4H-SiC in P63mc, Si on C's site next to Ti on Si's site, 4H polytype, charge +3, Cs symmetry, local vibrational mode: the highest of 6, in a phonon gap
functional: r²SCAN
remark: the ground state's spin is unsure
share of the mode's kinetic energy (on a C 1.93 Å from the defect's Si): 0.40
share of the mode's kinetic energy (on the defect's Si): 0.12
share of the mode's kinetic energy (on a nearby C): 0.07
share of the mode's kinetic energy (on a C 1.88 Å from the defect's Si): 0.04

cubic InP in F4̄3m, phosphorus antisite on the indium site complexed with a phosphorus antisite on the indium site, charge -2, C1 symmetry, local vibrational mode: the 3rd highest of 10 found about its light atoms, mainly a stretch of P-P
functional: r²SCAN
remark: further local modes may be missing
share of the mode's kinetic energy (on the other of the defect's two P): 0.49
share of the mode's kinetic energy (on a P 2.23 Å from the defect's P): 0.43
share of the mode's kinetic energy (on a P 2.25 Å from the defect's P): 0.05
angle of the motion from a ⟨111⟩ direction (for the other of the defect's two P): 16 degrees

α-quartz GeO₂, phosphorus on the germanium site complexed with hafnium on the germanium site, charge +1, C1 symmetry, local vibrational mode: the 6th highest of 9, in a phonon gap
functional: r²SCAN
share of the mode's kinetic energy (on an O 1.55 Å from the defect's P, the higher in share of 2 such): 0.29
share of the mode's kinetic energy (on the defect's P): 0.26
share of the mode's kinetic energy (on an O 1.55 Å from the defect's P, the lower in share of 2 such): 0.20
share of the mode's kinetic energy (on an O 1.53 Å from the defect's P): 0.06
share of the mode's kinetic energy (on a nearby Ge, the higher in share of 2 such): 0.06
share of the mode's kinetic energy (on an O 1.52 Å from the defect's P): 0.05

α-GaN, boron on the gallium site complexed with arsenic on the nitrogen site, charge +4, C1 symmetry, local vibrational mode: the highest of 5 found about its light atoms, an asymmetric N-B-N stretch
functional: r²SCAN
remark: further local modes may be missing
share of the mode's kinetic energy (on the defect's B): 0.66
share of the mode's kinetic energy (on an N 1.44 Å from the defect's B): 0.27
share of the mode's kinetic energy (on an N 1.47 Å from the defect's B): 0.07
angle of the motion from the c axis (for the defect's B): 49 degrees

α-Ge, interstitial fluorine atom complexed with a substitutional carbon atom, at the measured lattice, charge +1, Cs symmetry, local vibrational mode: the 4th highest of 4
functional: r²SCAN
share of the mode's kinetic energy (on the defect's C): 0.94
share of the mode's kinetic energy (on a Ge 2.13 Å from the defect's C, the higher in share of 2 such): 0.02
share of the mode's kinetic energy (on a Ge 2.13 Å from the defect's C, the lower in share of 2 such): 0.02
angle of the motion from a ⟨110⟩ direction (for the defect's C): 0 degrees